{"compound": "Al-doped Σ3 (112)[11̄0] symmetric tilt grain boundary in bcc Mo", "system": "substituting on the most compressed Mo site, one solute atom per 0.73 nm²", "method": "r²SCAN", "remark": "this method missed its lab check", "solute binding energy relative to a substitutional site in bulk Mo, negative if bound [eV]": 0.12}
{"compound": "Ga₂O₃ (amorphous)", "system": "Ga atom (bonded to 4 O; 3.73 Å from the defect) at an O vacancy (charge 0; the missing O was bonded to 3 Ga; nearest metals Ga at 1.3 Å, Ga at 1.7 Å, Ga at 3.0 Å, Ga at 3.2 Å and Ga at 3.3 Å)", "method": "r²SCAN", "remark": "such values missed their lab check; a learned potential made the glass; includes a lasting rearrangement of the glass", "quadrupole interaction constant C_Q of the ⁷¹Ga nucleus [MHz]": -13.2, "quadrupole asymmetry parameter η": 0.88}
{"compound": "gas-phase F atom loss from ReF⁺ to form Re⁺", "method": "ωB97M-V//ωB97X-D3(BJ)", "remark": "not checked against measurements; unsure, as CCSD(T) disagrees; includes a large, rough spin-orbit shift", "fragmentation energy at 0 K [eV]": 4.01}
{"compound": "reaction Ru(acac)3* → Ru(CH3C(O)CC(CH3)O)(acac)2* + H* on Ru/Si-terminated CsCl-type RuSi(110)", "system": "acac: acetylacetonate", "method": "harmonic transition-state theory on optB88-vdW//rev-vdW-DF2", "remark": "the same calculation in rev-vdW-DF2 missed its lab check on barriers; the barrier may be too low, as DFT didn't follow the whole path", "log₁₀ of the forward rate constant kf (s⁻¹) at 200 °C": 5.8, "log₁₀ of the forward rate constant kf (s⁻¹) at 300 °C": 7.2, "log₁₀ of the forward rate constant kf (s⁻¹) at 400 °C": 8.3, "log10 kb (s⁻¹ per site, unit coverages) at 300 °C": -6.4, "common logarithm of the reaction probability per molecule striking the surface from the gas at 300 °C": -4.5}
{"compound": "Rh", "space_group": "Fm3̄m", "system": "impurity-diffusion jump of one titanium atom into a neighboring rhodium vacancy, 2.69 Å jump with fractional vector 0, 0.5, 0.5", "method": "PBEsol + a wind-force scattering model", "remark": "the same calculation in r2SCAN missed its lab check; its sign is often wrong in transition metals", "electromigration wind-force coefficient K, Z*_wind × ρ, with j parallel to the jump vector (negative = force in the direction of electron flow) [μΩ cm]": 78}
{"compound": "gas-phase dissociative electron attachment e⁻ + Rh(MeCp)(C2H4)2 → Rh(C2H4)2 + MeCp⁻", "method": "B2GP-PLYP-D3(BJ)//ωB97X-D3(BJ)", "remark": "not checked against measurements", "minimum energy thermochemically required for the reaction at 0 K [eV]": 2.18}
{"compound": "isolated Mg atom on a suspended pristine 1H-WSe₂ monolayer", "method": "RPBE on r2SCAN+rVV10 geometries", "remark": "not checked against measurements", "penetration barrier through the sheet from the landing site [eV]": 4.41}
{"compound": "Si", "system": "substitutional Ni (Ni_Si), charge -1, spin 1/2, about Cs symmetry, nucleus: Si with 1 Ni at 2.24 Å and 3 Si at 2.30 to 2.38 Å, 2.24 Å from the atom with the most spin", "method": "HSE", "remark": "not the lowest state that a search found; the ground state is unsure", "Voronoi atomic spin population ρ [electrons]": 0.005, "integrated s spin density inside the atomic PAW sphere [electrons]": -0.002, "local p-channel spin population (PAW-sphere projection) [electrons]": -0.005, "d-projected spin magnetization within the atom's PAW sphere [electrons]": 0.003}